{"compound": "NaTlS3", "space_group": "Cm", "method": "r²SCAN+rVV10", "energy offset between the first and second valence bands [eV]": 0.89}
{"compound": "Rb2AgNp3O12", "space_group": "R-3m", "method": "DFT (r2SCAN)", "energy offset between the first and second valence bands [eV]": 0.00}
{"compound": "KHC4O4F2", "space_group": "Pbcm", "method": "r²SCAN+rVV10", "energy offset between the first and second valence bands [eV]": 0.00}
{"compound": "MgRh2SnO6", "space_group": "R3", "method": "DFT (r2SCAN)", "energy offset between the first and second valence bands [eV]": 0.03}